DFT results

clean Rh(111) surface, surface Rh atom (bonded to H and 9 Rh; level with the adsorbate-free surface's top heavy atom; one of 3 alike) beside the adsorbed product of the step H2O → OH* + H* (H2O dissociates at a bond to H), surface concentration Γ = 1.01 nm⁻² by r²SCAN on r²SCAN+rVV10 geometries (remark: the product may have lower forms) => Bader effective charge of rhodium in the ground state 0.00 e, net Bader charge of the core-ionized rhodium atom, core-hole charge included -0.12 e, difference between the highest and lowest initial-state Rh 3d5/2 shifts of like atoms 0.10 eV